Task: estimate the r2SCAN+rVV10 result for RhBi4 (Ia-3d).
Answer: density ρ 11.06 g/cm3, energy relative to competing phases 5 meV atom⁻¹, cohesive energy per atom 3.34 eV atom⁻¹ and density of states at the Fermi energy 0.27 per eV per atom
Measurements on it find a density of 11.24 g/cm³ (α, pycnometric).